Computed values

| compound | space group | system | measured | method | result |
|---|---|---|---|---|---|
| NiLuSi | Pnma | - | - | DFT-PBE | lattice parameter a 6.678 angstrom; b 4.100 angstrom; c lattice constant 7.075 angstrom |
| GaIn2ScN4 | P3m1 | under 2.5 GPa pressure | - | DFT-PBE | lattice parameter a 3.456 angstrom; c lattice constant 11.13 angstrom; ρ 5.774 g/cc; average nearest-neighbor distance ⟨dNN⟩ 2.064 angstrom; minimum first-shell coordination distance d_min of Ga 1.945 angstrom; distance from gallium to the furthest atom in its first coordination sphere 2.071 angstrom |
| Cu3NbTi2 | P3m1 | under 15 GPa pressure | - | DFT-PBEsol | lattice parameter a 2.609 angstrom; c lattice constant 13.17 angstrom; ρ 8.110 g/cc; average nearest-neighbor distance ⟨dNN⟩ 2.560 angstrom; mean bond length between the Nb site and its 12 nearest neighbours 2.711 angstrom |
| Pb2SSe | Pmm2 | +1% uniaxial strain along [010] | - | DFT-PBE | lattice parameter a 4.317 angstrom; b 6.175 angstrom; c lattice constant 4.352 angstrom; ρ 7.520 g/cc; average nearest-neighbor distance ⟨dNN⟩ 2.978 angstrom; minimum first-shell coordination distance d_min of S 2.917 angstrom |
| BiSbTe3 | - | sheet | - | DFT-PBEsol | lattice parameter a 4.290 angstrom; average nearest-neighbor distance ⟨dNN⟩ 3.039 angstrom; separation of the outermost nuclei along the surface normal 7.432 angstrom; minimum first-shell coordination distance d_min of Bi 3.036 angstrom; distance from bismuth to the furthest atom in its first coordination sphere 3.224 angstrom |
| tungsten(IV) sulfide | P63/mmc | under biaxial strain of +1.2% in the (0001) plane | unstrained WS2 (2H, P63/mmc): a = 3.15, c = 12.27 Å; unstrained WS2 (tungstenite, hexagonal, P63/mmc): density 7.5 g/cm³ (283 K) | PBE+D3(BJ) | lattice parameter a 3.191 angstrom; c lattice constant 12.08 angstrom; ρ 7.733 g/cc; average nearest-neighbor distance ⟨dNN⟩ 2.415 angstrom; minimum first-shell coordination distance d_min of S 2.415 angstrom; distance from sulfur to the furthest atom in its first coordination sphere 2.415 angstrom |
| CuKBrI | R3m | under 1.5 GPa pressure | - | DFT-PBE | lattice parameter a 4.345 angstrom; ρ 4.367 g/cc; average nearest-neighbor distance ⟨dNN⟩ 2.890 angstrom; mean bond length between the Cu site and its 6 nearest neighbours 2.924 angstrom |
| CsMnSe2O8 | C2 | - | - | PBE+U | lattice parameter a 9.223 angstrom; b 5.419 angstrom; c lattice constant 9.062 angstrom; β (conventional cell) 91.70 ° |
| ordered Mg0.5Zn0.5O | R-3m | under biaxial strain of +1.5% in the (0001) plane | - | DFT-PBE | lattice parameter a 3.083 angstrom; c lattice constant 29.47 angstrom; ρ 4.998 g/cc; average nearest-neighbor distance ⟨dNN⟩ 2.153 angstrom; minimum first-shell coordination distance d_min of Zn 2.174 angstrom; distance from zinc to the furthest atom in its first coordination sphere 2.184 angstrom |
| ordered Cd0.5Zn0.5O | Cm | under biaxial strain of -1.5% in the (001) plane | - | DFT-r2SCAN | lattice parameter a 12.30 angstrom; b 3.350 angstrom; c lattice constant 8.319 angstrom; ρ 6.282 g/cc; average nearest-neighbor distance ⟨dNN⟩ 2.021 angstrom; minimum first-shell coordination distance d_min of O 1.957 angstrom |
| GaAlNP | Pmm2 | - | - | DFT-PBE | lattice parameter a 3.512 angstrom; b 3.572 angstrom; c lattice constant 4.948 angstrom; ρ 3.791 g/cc; average nearest-neighbor distance ⟨dNN⟩ 2.084 angstrom |
| ordered InP0.8As0.2 | R3m | under biaxial strain of +1.5% in the (0001) plane | - | DFT-PBE | lattice parameter a 4.309 angstrom; c lattice constant 51.58 angstrom; ρ 4.642 g/cc; average nearest-neighbor distance ⟨dNN⟩ 2.595 angstrom; minimum first-shell coordination distance d_min of In 2.583 angstrom; distance from indium to the furthest atom in its first coordination sphere 2.673 angstrom |